DFT results

With r2SCAN+rVV10, we obtain for Pt7Sb in Fm-3m a mass per unit volume of 19.63 g/cm^3, an atomization energy per atom of 5.81 eV per atom and an electronic DOS g(EF) of 1.15 per eV per atom.

Calculations on a (0 0 1)-oriented surface of B₂SO₆ in C2/m with r2SCAN+rVV10 yield an ionization potential of 8.69 eV.

With the study of a defect (r2SCAN, against HSE06's band edges, with one trapped carrier's self-interaction removed), we obtain for a Li_{Mg} center in Mg₂SeS in P6₃/mmc a defect formation energy at mid-gap under the most favorable growth conditions of -0.57 eV.

Calculations on a (1 0 2̄)-oriented surface of TiTe₃ in P2₁/m with vdW-DF-cx yield an E_surf of 0.33 J m-2.

With r2SCAN+rVV10, we obtain for a (1 0 5)-oriented surface of Be₂CaAs₂ in I4/mmm an E_surf of 0.65 J m-2.

With r2SCAN+rVV10, we obtain for PbBaS₂ in R3̄m a hole effective mass in the heaviest direction of 0.78 m_0, an energy separation between the highest and second-highest valence bands at the VBM k-point of 0.78 eV, a smallest separation ΔE_min to the next band for near-edge hole states of 0.67 eV and a splitting between the spin-up and spin-down valence band maxima of 0.00 eV.

With r2SCAN+rVV10, we obtain for Ga₁₆PtNi₇S₃₂ in Cm a bulk modulus B of 45 GPa.

Calculations on AlLiC in Pnma with DD-r2SCANH yield a difference between the lowest direct and fundamental band gaps (E_dir − Eg) in DD-r2SCANH of 0.00 eV.

With r2SCAN, we obtain for ZnGeN2 in I-42d a mass per unit volume of 6.04 g/cm^3 and an energy relative to competing phases of 6 meV/atom.

Calculations on SnZnAg₂Te₂S₂ in Fmm2 with r2SCAN+rVV10 yield a bulk modulus B of 54 GPa.

Calculations on Ga₃NaTe₅ in P2₁3 with HSE06 yield a computed minimum direct energy gap of 1.78 eV.

With r2SCAN, we obtain for a neutral O vacancy in Y2CuScO6 in P-1 (O-rich) an energy of formation of 2.19 eV.

Calculations on Pd₃Se₄ in Fd3̄m with r2SCAN yield a shear modulus of elasticity of 16 GPa and a tensile modulus of 46 GPa.

With PBEsol, we obtain for Ti6GaC5Sb in P3m1 a bulk modulus B of 183 GPa.

Calculations on K₃PO₄ in P2₁3 with HSE06 yield a computed energy gap of 5.96 eV.

Calculations on a (011̄2)-oriented surface of CuCo₃Ge₄ in R3 with PET-MAD, on structures that it relaxed and DFT didn't (remark: on the second side of (01−12), next to Co) yield an activation energy for dissociative chemisorption of H₂(g) (ML potential energies and geometries) of 0.09 eV.